Calculated properties

At the HSE06 ΔSCF on r2SCAN+rVV10 geometries level, a surface Zn atom (bonded to 4 O; 1.2 Å below the adsorbate-free surface's top heavy atom) beside intact adsorbed trisilylamine on hydroxylated wurtzite ZnO(0001) (5.6 bridging OH/nm²) (adsorbate coverage of 0.92 per nm²) (remark: its lab check passed, but had no case like this; the slab has an unscreened polarization field; the slab's own field lowers the top's lines by roughly 0.2 eV against the substrate's; at best metastable, as a reacted form is lower; a bond of the surface opens) shows a core-level Zn 2p3/2 binding-energy shift (relative to the substrate's own line) of 0.60 eV.
According to r2SCAN ΔSCF on r2SCAN+rVV10 geometries, a Zn atom (in C2H5Zn; bonded to C, and to P of the surface) of the adsorbed product of the step ZnEt2 → ZnEt* + Et* on clean (110)-oriented InP surface (adsorbate coverage of 0.68 per nm²) (remark: not checked against measurements; the product may have lower forms) has a core-level Zn 2p3/2 binding-energy shift (relative to Zn bonded to 2 C in gaseous ZnEt2) of -0.89 eV, an initial-state part of the Zn 2p3/2 shift (relative to Zn bonded to 2 C in gaseous ZnEt2) of 1.20 eV and a final-state (screening) part of the Zn 2p3/2 shift (relative to Zn bonded to 2 C in gaseous ZnEt2) of -2.09 eV.